Computed values

Q: What does B3LYP-D4/C-PCM give for aqueous SiF3-NHCH3 (before any attack on the bond shown by the dash)?
A: The Si–N(leaving group) distance is 1.656 Å.